| Crystal | Symmetry | Method | Remark | Calculated smallest valence-to-conduction band separation at the same k-point [eV] |
|---|---|---|---|---|
| PmAg<sub>3</sub>Te<sub>3</sub> | No. 148 | HSE06 | 4f levels left out | 1.79 |